Cs2Zr(IO3)6 (R-3)
functional: DFT-r2SCAN
298 K rms displacement ⟨u_c²⟩^(1/2) of cesium atoms: 0.120 Å
root mean square atomic displacement (Cs, ⊥ c, 298 K): 0.137 Å
298 K rms displacement ⟨u_c²⟩^(1/2) of zirconium atoms: 0.098 Å
root mean square atomic displacement (Zr, ⊥ c, 298 K): 0.097 Å
298 K rms displacement ⟨u_c²⟩^(1/2) of iodine atoms: 0.108 Å
root mean square atomic displacement (I, ⊥ c, 298 K): 0.104 Å